SrYBi2 intermetallic (R-3m); r2SCAN+rVV10; interband ε2 (3 eV) 4.9; interband ε2 (5 eV) 9.2
hcp Dy (P6_3/mmc); r²SCAN; interband ε2 (0.5 eV) 28; interband ε2 (0.75 eV) 25; interband ε2 (1 eV) 27; interband ε2 (1.25 eV) 25; interband ε2 (1.5 eV) 24; interband ε2 (2 eV) 20